Computed values

An O atom (bonded to 2 In, 1 Ga and 1 Zn; 3.20 Å from the defect) at an O vacancy (charge 0; the missing O was bonded to 2 In and 1 Ga; nearest metals Ga at 1.6 Å, In at 1.8 Å, In at 2.4 Å, Ga at 3.4 Å and In at 3.6 Å) in amorphous InGaZnO4 with a low mass density of 4.75 g cm⁻³ was studied in DFT-r2SCAN (remark: such values missed their lab check; a learned potential made the glass), where its ¹⁷O QCC (C_Q) equals -2.93 MHz and its electric field gradient asymmetry parameter equals 0.76.